DFT results

RPBE predicts that one Co atom coadsorbed with 0.25 monolayer of C on Pt(111) (remark: not checked against measurements; the added element's arrangement is assumed) has an activation energy for adatom hopping along the easiest direction of 0.646 eV.

PBEsol predicts that a Ni adatom on Al(110) (remark: the same calculation in r2SCAN+rVV10 missed its lab check on barriers; the adatom is metastable, as it's lower once it enters or rearranges the surface) has an activation energy for adatom hopping along the easiest direction of 0.641 eV, a hopping diffusion barrier E_hop along the next-easiest direction after the easiest of 1.454 eV and an adatom–surface atom exchange barrier, Eex of 0.444 eV.

RPBE predicts that a single Co adatom on the Ru(0001) surface whose outermost layer is one-quarter Bi (remark: not checked against measurements; the adatom is metastable, as it's lower once it enters or rearranges the surface; the clean slab's structure differs between functionals; the added element's arrangement is assumed) has an activation energy for adatom hopping along the easiest direction of 0.844 eV and an adatom–surface atom exchange barrier, Eex of 0.601 eV.

r2SCAN+rVV10 predicts that a single Ga adatom on monolayer MoSe2 (remark: this method missed its lab check on barriers; the program warned about an electronic state; may depend on the cell and k-mesh) has an activation energy for adatom hopping along the easiest direction of 0.148 eV.